First-principles data

We ran ωB97M-V//ωB97X-D3(BJ) on the gas-phase dissociative electron attachment e⁻ + Si(CH2Ph)(OMe)3 → Si(CH2Ph)(OMe)2 + OCH3⁻ (remark: not checked against measurements) and found that its E_th (thermochemical, 0 K) is 3.81 eV.
When the gas-phase dissociative ionization e⁻ + Hf(MeCp)Me → Hf(MeCp) + CH3⁺ + 2 e⁻ is calculated with ωB97M-V//ωB97X-D3(BJ) (remark: not checked against measurements; spin-contaminated), the E_th (thermochemical, 0 K) is 12.87 eV.
When the gas-phase dissociative ionization e⁻ + BCl3(OMe2) → BCl3⁺ + Me2O + 2 e⁻ is calculated with r2SCAN-D4//ωB97X-D3(BJ) (remark: not checked against measurements), the E_th (thermochemical, 0 K) is 11.60 eV.
When the gas-phase dissociative electron attachment e⁻ + TaCl4(OMe) → TaCl3(OMe)⁻ + Cl is calculated with PBE0-D3(BJ)//ωB97X-D3(BJ) (remark: not checked against measurements), the E_th (thermochemical, 0 K) is 2.49 eV.
We ran ωB97M-V//ωB97X-D3(BJ) on the gas-phase dissociative ionization e⁻ + InMe(iBu) → In(iBu) + CH3⁺ + 2 e⁻ (remark: not checked against measurements) and found that its E_th (thermochemical, 0 K) is 10.92 eV.
When the gas-phase dissociative electron attachment e⁻ + TiCl3(NSi2H6) → TiCl2(NSi2H6) + Cl⁻ is calculated with PBE0-D3(BJ)//ωB97X-D3(BJ) (remark: not checked against measurements), the E_th (thermochemical, 0 K) is 0.50 eV.
We ran r2SCAN-D4//ωB97X-D3(BJ) on the gas-phase dissociative electron attachment e⁻ + Zr(NMe2)(OH)2 → Zr(OH)2⁻ + NMe2 (remark: not checked against measurements) and found that its E_th (thermochemical, 0 K) is 3.46 eV.
When the reaction AsI3(g) + e⁻ → AsI2(g) + I⁻(g) is calculated with ωB97M-V//ωB97X-D3(BJ) (remark: not checked against measurements), the E_th (thermochemical, 0 K) is -1.17 eV.
We ran PBE0-D3(BJ)//ωB97X-D3(BJ) on electron-impact ion-pair formation from gas-phase PF2Cl giving PFCl⁺ and F⁻ (remark: not checked against measurements) and found that its E_th (thermochemical, 0 K) is 10.73 eV.
We ran ωB97M-V//ωB97X-D3(BJ) on electron-impact ion-pair formation from gas-phase AlHCl giving AlH⁺ and Cl⁻ (remark: not checked against measurements) and found that its E_th (thermochemical, 0 K) is 8.14 eV.
When the O-loss channel forming Ir(O)H2⁻ in DEA to gaseous IrO2H2 is calculated with B2GP-PLYP-D3(BJ)//ωB97X-D3(BJ) (remark: not checked against measurements), the E_th (thermochemical, 0 K) is 2.81 eV.
We ran r2SCAN-D4//ωB97X-D3(BJ) on the gas-phase dissociative ionization e⁻ + SnMe3(OSiMe3) → SnMe2(OSiMe3) + CH3⁺ + 2 e⁻ (remark: not checked against measurements) and found that its E_th (thermochemical, 0 K) is 12.80 eV.